First-principles data

EAM (force field) predicts that CoNiCu$_2$ (Pmmm, orthorhombic) has a minimum optical phonon frequency ω$_{min}$ at the Γ point (imaginary modes negative) of 123.5 1/cm.
r2SCAN+D3(BJ) predicts that a 2D slab of SnPtS$_2$Se$_2$ (P2/m, monoclinic) (2 ML) has a cleavage energy of 0.3 J m⁻².
PBE predicts that a H$_{i}^{×}$ center in hcp Li (P6$_3$/mmc, hexagonal) (48-atom supercell, referenced to the pure elements) has an E$_f$ of -0.5 eV.
vdW-DF-C09 gives a neutral O vacancy (site 2 of 2) in MgZnO2 (Pmc21) (32-atom cell, from the pure elements) (remark: doubtful: it includes the strain energy of another functional's geometry) an E$_f$ of 5.1 eV.
MACE-MPA-0 (machine-learned potential) gives Ir3Al4 (C2/m) a mean atomic volume of 18 Å³/atom.
PBE gives a Zn$_{i}^{×}$ center in MnZnS$_2$ (Cm, monoclinic) (32-site supercell) a largest displacement of a host atom of 2.896 Å.
PBEsol gives a (100)-oriented surface of ScTaB$_2$ (Pmn2$_1$, orthorhombic) (film 4.7 angstroms in thickness) a work function φ of 3.7 eV.
PBE gives a (10$\bar{1}$0)-oriented surface of Ce$_2$ZrO$_6$ (P$\bar{3}$m1, trigonal) (film 13.2 angstroms in thickness) an E$_{surf}$ of 1.1 J m⁻².
PBE gives a neutral Zr vacancy (site 1 of 2) in Zr4Co4BiSb3 (P-43m) (24-atom cell, from the pure elements) an E$_f$ of 3.9 eV.
TPSS predicts that a (100)-oriented surface of SrSnN$_2$ (P4/nmm, tetragonal) (film 8.0 angstroms in thickness) has a calculated band gap E$_g$ of 0.2 eV.
LDA gives a (11$\bar{2}$0)-oriented surface of TaWN$_2$ (P3m1, trigonal) (film 4.5 angstroms in thickness) a calculated band gap E$_g$ of 0.0 eV.
r2SCAN+rVV10 gives Mo$_2$Si$_3$C$_5$ (Imm2, orthorhombic) a formation energy from the elements of 0.3 eV per atom.